Computed values

- LaIr2GeSi (I4mm): PBEsol bulk modulus 155 GPa